First-principles data

According to r²SCAN, the 193Ir Mössbauer spectrum of Al3 Au2 Ir1 Zr3 [P-62m] has an isomeric shift of iridium referred to Ir metal of 1.37 mm/s.